| compound | functional | remark | standard deviation over sites beside voids of the energy as two hydroxyls less that as the whole molecule [eV] |
|---|---|---|---|
| interstitial H2O (molecular or as 2 OH) in low-density amorphous InGaZnO4 (ρ = 5.53 g/cm³) | r²SCAN | a learned potential made the glass; not checked against measurements, and a related check on crystals missed | 0.22 |